* Ga5AlP6 in Pm: DFT-PBE average bond length from Ga to its 4 closest atoms 2.384 Å
* In4AlGaP4As2 in Cm: DFT-PBE average bond length from Ga to its 4 closest atoms 2.472 Å, average bond length from Al to its 4 closest atoms 2.447 Å
* Al2GaN8Nb3 in Pm: DFT (LDA) average bond length from Ga to its 4 closest atoms 1.923 Å, average bond length from Al to its 4 closest atoms 1.885 Å
* In2Al3GaAs6 in C2: DFT-PBEsol average bond length from Ga to its 4 closest atoms 2.471 Å, average bond length from Al to its 4 closest atoms 2.470 Å
* Al4As6GaIn5P4 in Pm: DFT-PBEsol average bond length from Ga to its 4 closest atoms 2.439 Å, average bond length from In to its 4 closest atoms 2.572 Å
* Al2GaIn5Te8 in C2: DFT (r2SCAN) average bond length from Ga to its 4 closest atoms 3.174 Å, average bond length from Al to its 4 closest atoms 2.654 Å
* Al3GaIn2Sb6 in C2: DFT-PBE average bond length from Ga to its 4 closest atoms 2.699 Å, average bond length from In to its 4 closest atoms 2.843 Å
* Al2GaO6Sc in Cm: DFT-PBE average bond length from Ga to its 4 closest atoms 1.929 Å, average bond length from Sc to its 4 closest atoms 2.009 Å
* AlGaIn8Sb10 in Cm: DFT (r2SCAN) average bond length from Ga to its 4 closest atoms 2.691 Å, average bond length from Al to its 4 closest atoms 2.702 Å
* InGa3As2Sb2 in Pm: DFT-PBEsol average bond length from Ga to its 4 closest atoms 2.564 Å
* Sc3GaBAlN6 in Cm: DFT-PBEsol average bond length from Ga to its 4 closest atoms 1.957 Å, average bond length from B to its 4 closest atoms 1.767 Å
* GaBAl6N8 in Pm: DFT-PBEsol average bond length from Ga to its 4 closest atoms 1.923 Å, average bond length from B to its 4 closest atoms 1.706 Å
* Ag2AlGaSe2Te2 in C2: DFT-PBEsol average bond length from Ga to its 4 closest atoms 2.531 Å
* AlB3Ga2P6 in Cm: DFT-PBE average bond length from Ga to its 4 closest atoms 2.298 Å, average bond length from Al to its 4 closest atoms 2.293 Å
* Al2Ga3InN6 in Pm: DFT-PBE average bond length from Ga to its 4 closest atoms 1.983 Å, average bond length from Al to its 4 closest atoms 1.921 Å
* As4Ga3P2Sb3 in Cm: DFT-PBEsol average bond length from Ga to its 4 closest atoms 2.453 Å
* Ga4PAs2Sb in Cm: DFT-PBEsol average bond length from Ga to its 4 closest atoms 2.479 Å
* ordered Al0.5Ga1.5O3 in Cm: DFT-PBEsol average bond length from Ga to its 4 closest atoms 1.883 Å, average bond length from Al to its 4 closest atoms 1.900 Å
* Al2Ga4P3As3 in Cm: DFT-PBE average bond length from Ga to its 4 closest atoms 2.437 Å, average bond length from Al to its 4 closest atoms 2.430 Å
* AlAsGaP in Cm: DFT-PBE average bond length from Ga to its 4 closest atoms 2.437 Å, average bond length from Al to its 4 closest atoms 2.432 Å
* AlAs5GaIn3 in Cm: DFT-PBEsol average bond length from Ga to its 4 closest atoms 2.473 Å, average bond length from Al to its 4 closest atoms 2.471 Å
* Al2GaIn2N6Sc in Cm: DFT-PBE average bond length from Ga to its 4 closest atoms 2.021 Å, average bond length from Sc to its 4 closest atoms 2.108 Å
* In3Al3Ga2As8 in Pm: DFT (LDA) average bond length from Ga to its 4 closest atoms 2.455 Å, average bond length from Al to its 4 closest atoms 2.451 Å
* Al3GaB2P6 in Pm: DFT-PBE average bond length from Ga to its 4 closest atoms 2.341 Å, average bond length from Al to its 4 closest atoms 2.346 Å